We ran scalar-relativistic r2SCAN on a neutral Be atom interacting with a neutral As atom in vacuum (lowest electronic state found) and found that its HOMO energy at 0.8 Å is -6.18 eV, its HOMO energy at 0.9 Å is -6.13 eV, its HOMO energy at 1 Å is -6.19 eV, its HOMO energy at 1.1 Å is -6.34 eV, its HOMO energy at 1.2 Å is -6.35 eV and its HOMO energy at 1.3 Å is -5.97 eV.